According to LAK on r2SCAN geometries, an O atom (neighbours Zn at 1.90 Å (which has 4 O), In at 2.00 Å (3 O), In at 2.07 Å (5 O); 3.54 Å from the defect) at an O vacancy holding one H (charge 0; as H on metal; the missing O was bonded to 1 In and 3 Zn; nearest metals Zn at 1.9 Å, Zn at 2.1 Å, Zn at 2.3 Å, In at 2.5 Å and Ga at 3.7 Å) in a-InGaZnO4 model prepared by cooling at 270 K/ps (remark: not checked against measurements; a learned potential made the glass; the structure isn't a minimum in HSE06; this form is never the stable one in HSE06) has an isotropic hyperfine interaction constant of the ¹⁷O nucleus of -52.9 MHz, a smallest-magnitude principal value of the ¹⁷O hyperfine tensor of -41.5 MHz, a principal ¹⁷O hyperfine coupling constant of intermediate magnitude of -42.1 MHz and a largest-magnitude ¹⁷O A-tensor principal component of -75.2 MHz. According to HSE06 on r2SCAN geometries, an O atom (neighbours Zn at 1.97 Å (which has 4 O), In at 2.09 Å (5 O), In at 2.09 Å (3 O); 3.5 Å from the defect) at an O vacancy with one H 4.2 Å away (charge 0; as H on metal; the missing O was bonded to 1 In and 2 Ga; the metals nearest to the vacant site are In at 1.9 Å, Zn at 2.0 Å, In at 2.4 Å, In at 2.5 Å and Ga at 3.4 Å) in amorphous multicomponent oxide with In, Ga and Zn cations in a mole ratio of 4:1:1 (remark: not checked against measurements; a learned potential made the glass; the structure isn't a minimum in HSE06; this form is never the stable one in HSE06) has an isotropic hyperfine interaction constant of the ¹⁷O nucleus of -36.1 MHz, a smallest-magnitude principal value of the ¹⁷O hyperfine tensor of -23.9 MHz, a principal ¹⁷O hyperfine coupling constant of intermediate magnitude of -24.2 MHz and a largest-magnitude ¹⁷O A-tensor principal component of -60.2 MHz. At the r2SCAN level, an O atom (neighbours Ga at 1.88 Å (which has 3 O), Ga at 1.88 Å (4 O), In at 2.17 Å (4 O); 5.83 Å from the defect) at an O vacancy (charge +1; the missing O was bonded to 2 Ga and 1 Zn; nearest metals Ga at 1.9 Å, Zn at 2.3 Å, Ga at 2.4 Å, Zn at 3.1 Å and Ga at 3.5 Å) in amorphous multicomponent oxide with In, Ga and Zn cations in a mole ratio of 1:1:2 (remark: not checked against measurements; a learned potential made the glass; this form is never the stable one in HSE06) shows an isotropic hyperfine interaction constant of the ¹⁷O nucleus of -105 MHz, a smallest-magnitude principal value of the ¹⁷O hyperfine tensor of -95.0 MHz, a principal ¹⁷O hyperfine coupling constant of intermediate magnitude of -96.0 MHz and a largest-magnitude ¹⁷O A-tensor principal component of -124 MHz. According to HSE06 on r2SCAN geometries, an O atom (neighbours Ga at 1.91 Å (which has 3 O), Ga at 1.92 Å (4 O), Zn at 2.03 Å (5 O), Zn at 2.07 Å (4 O); 3.08 Å from the defect) at an O vacancy holding one H (charge 0; as H on metal; the missing O was bonded to 3 Ga; nearest metals Ga at 1.7 Å, Ga at 1.9 Å, Ga at 2.3 Å, Zn at 3.4 Å and Zn at 3.7 Å) in amorphous Ga-Zn-O with Ga:Zn = 1:2 (remark: not checked against measurements; a learned potential made the glass; it may ionize in a larger cell; this form is never the stable one in HSE06) has an isotropic hyperfine interaction constant of the ¹⁷O nucleus of -102 MHz, a smallest-magnitude principal value of the ¹⁷O hyperfine tensor of -96.0 MHz, a principal ¹⁷O hyperfine coupling constant of intermediate magnitude of -96.0 MHz and a largest-magnitude ¹⁷O A-tensor principal component of -113 MHz. According to LAK on r2SCAN geometries, an O atom (neighbours Ga at 1.85 Å (which has 4 O), Zn at 1.89 Å (2 O), Zn at 1.90 Å (4 O); 3.25 Å from the defect) at an O vacancy with one H 4.0 Å away (charge 0; as H on metal; the missing O was bonded to 1 Ga and 3 Zn; the metals nearest to the vacant site are Zn at 1.6 Å, Zn at 1.7 Å, Zn at 1.8 Å, Zn at 3.5 Å and Zn at 3.5 Å) in amorphous multicomponent oxide with In, Ga and Zn cations in a mole ratio of 1:3:6 (remark: not checked against measurements; a learned potential made the glass; this form is never the stable one in HSE06) has an isotropic hyperfine interaction constant of the ¹⁷O nucleus of -52.7 MHz, a smallest-magnitude principal value of the ¹⁷O hyperfine tensor of -43.4 MHz, a principal ¹⁷O hyperfine coupling constant of intermediate magnitude of -43.7 MHz and a largest-magnitude ¹⁷O A-tensor principal component of -70.9 MHz. At the HSE06 on r2SCAN geometries level, an O atom (neighbours Ga at 1.82 Å (which has 2 O), Zn at 1.97 Å (4 O), In at 2.10 Å (5 O); 2.95 Å from the defect) at an O vacancy holding one H (charge 0; as H on metal; the missing O was bonded to 1 In, 1 Ga and 1 Zn; nearest metals Ga at 2.1 Å, Zn at 2.2 Å, In at 2.5 Å, Zn at 3.0 Å and Zn at 3.5 Å) in amorphous multicomponent oxide with In, Ga and Zn cations in a mole ratio of 4:2:3 (remark: not checked against measurements; a learned potential made the glass; it may ionize in a larger cell; this form is never the stable one in HSE06) shows an isotropic hyperfine interaction constant of the ¹⁷O nucleus of -59.2 MHz, a smallest-magnitude principal value of the ¹⁷O hyperfine tensor of -44.4 MHz, a principal ¹⁷O hyperfine coupling constant of intermediate magnitude of -45.9 MHz and a largest-magnitude ¹⁷O A-tensor principal component of -87.3 MHz. At the HSE06 on r2SCAN geometries level, an O atom (neighbours Zn at 1.98 Å (which has 2 O), Zn at 2.04 Å (4 O), Zn at 2.16 Å (4 O), In at 2.22 Å (5 O), Zn at 2.28 Å (4 O); 3.1 Å from the defect) at an O vacancy holding one H (charge 0; as H on metal; the missing O was bonded to 1 In and 3 Zn; nearest metals Zn at 1.7 Å, Zn at 2.0 Å, Zn at 2.2 Å, In at 2.7 Å and Zn at 3.2 Å) in amorphous In-Zn-O with In:Zn = 1:5 (remark: not checked against measurements; a learned potential made the glass) shows an isotropic hyperfine interaction constant of the ¹⁷O nucleus of -56.2 MHz, a smallest-magnitude principal value of the ¹⁷O hyperfine tensor of -44.9 MHz, a principal ¹⁷O hyperfine coupling constant of intermediate magnitude of -45.1 MHz and a largest-magnitude ¹⁷O A-tensor principal component of -78.6 MHz. At the HSE06 on r2SCAN geometries level, an O atom (neighbours In at 2.06 Å (which has 4 O), In at 2.12 Å (5 O), In at 2.15 Å (6 O); 2.56 Å from the defect) at an O vacancy with one H 2.3 Å away (charge 0; as H on metal; the missing O was bonded to 3 In; the metals nearest to the vacant site are In at 1.9 Å, In at 2.1 Å, In at 2.2 Å, In at 2.9 Å and In at 3.3 Å) in amorphous In-Zn-O with In:Zn = 5:1 (remark: not checked against measurements; a learned potential made the glass; it may ionize in a larger cell; this form is never the stable one in HSE06) shows an isotropic hyperfine interaction constant of the ¹⁷O nucleus of -70.0 MHz, a smallest-magnitude principal value of the ¹⁷O hyperfine tensor of -54.0 MHz, a principal ¹⁷O hyperfine coupling constant of intermediate magnitude of -54.0 MHz and a largest-magnitude ¹⁷O A-tensor principal component of -103 MHz. According to HSE06 on r2SCAN geometries, an O atom (neighbours Ga at 1.87 Å (which has 4 O), Ga at 1.89 Å (5 O), Ga at 2.07 Å (5 O); 4.46 Å from the defect) at an O vacancy holding one H (charge 0; as H on metal; the missing O was bonded to 3 Ga; nearest metals Ga at 1.5 Å, Ga at 2.9 Å, Ga at 3.1 Å, Ga at 3.2 Å and Ga at 3.3 Å) in amorphous Ga-Zn oxide (Ga:Zn = 5:1) (remark: not checked against measurements; a learned potential made the glass; this form is never the stable one in HSE06) has an isotropic hyperfine interaction constant of the ¹⁷O nucleus of -77.0 MHz, a smallest-magnitude principal value of the ¹⁷O hyperfine tensor of -63.0 MHz, a principal ¹⁷O hyperfine coupling constant of intermediate magnitude of -63.0 MHz and a largest-magnitude ¹⁷O A-tensor principal component of -104 MHz. At the HSE06 on r2SCAN geometries level, an O atom (neighbours Ga at 1.86 Å (which has 3 O), Ga at 1.90 Å (4 O), In at 2.48 Å (5 O); 3.23 Å from the defect) at an O vacancy holding one H (charge 0; as H on metal; the missing O was bonded to 1 In, 2 Ga and 1 Zn; nearest metals Ga at 1.9 Å, Zn at 2.1 Å, Ga at 2.5 Å, In at 2.7 Å and Ga at 3.3 Å) in amorphous multicomponent oxide with In, Ga and Zn cations in a mole ratio of 2:3:1 (remark: not checked against measurements; a learned potential made the glass; it may ionize in a larger cell; this form is never the stable one in HSE06) shows an isotropic hyperfine interaction constant of the ¹⁷O nucleus of -107 MHz, a smallest-magnitude principal value of the ¹⁷O hyperfine tensor of -93.0 MHz, a principal ¹⁷O hyperfine coupling constant of intermediate magnitude of -93.0 MHz and a largest-magnitude ¹⁷O A-tensor principal component of -134 MHz. At the LAK on r2SCAN geometries level, an O atom (neighbours Ga at 1.88 Å (which has 3 O), Ga at 1.96 Å (5 O), Ga at 2.13 Å (6 O), In at 2.30 Å (6 O); 3.51 Å from the defect) at an O vacancy holding one H (charge 0; as H on metal; the missing O was bonded to 1 In and 2 Ga; nearest metals Ga at 1.8 Å, Ga at 1.9 Å, In at 2.5 Å, In at 3.3 Å and Ga at 3.4 Å) in amorphous In-Ga-O with In:Ga = 1:2 (remark: not checked against measurements; a learned potential made the glass; this form is never the stable one in HSE06) shows an isotropic hyperfine interaction constant of the ¹⁷O nucleus of -53.8 MHz, a smallest-magnitude principal value of the ¹⁷O hyperfine tensor of -44.3 MHz, a principal ¹⁷O hyperfine coupling constant of intermediate magnitude of -44.5 MHz and a largest-magnitude ¹⁷O A-tensor principal component of -72.7 MHz. According to r2SCAN, an O atom (neighbours Ga at 1.85 Å (which has 5 O), Ga at 1.87 Å (4 O), Ga at 1.91 Å (3 O); 5.02 Å from the defect) at an O vacancy holding one H (charge 0; as H on metal; the missing O was bonded to 3 Ga; nearest metals Ga at 1.9 Å, Ga at 2.1 Å, Ga at 2.1 Å, Ga at 3.1 Å and Ga at 3.6 Å) in Ga2O3 in the amorphous state (remark: not checked against measurements; a learned potential made the glass; this form is never the stable one in HSE06) has an isotropic hyperfine interaction constant of the ¹⁷O nucleus of -115 MHz, a smallest-magnitude principal value of the ¹⁷O hyperfine tensor of -105 MHz, a principal ¹⁷O hyperfine coupling constant of intermediate magnitude of -106 MHz and a largest-magnitude ¹⁷O A-tensor principal component of -135 MHz.